First-principles data

crystal  space group  case  method  result
rhombohedral ordered Mg₁.₅Zn₀.₅Sn₀.₅Si₀.₅O₄  R3m, no. 160  -  r2SCAN  static εr 11
hexagonal IrRhCu₆  P6̄m2, no. 187  neutral Ir on the Cu site (IrCu) (site 1 of 2), 24-atom host supercell  PBEsol  average DOS within approximately ±0.4 eV of the Fermi level 0.875 states/eV per atom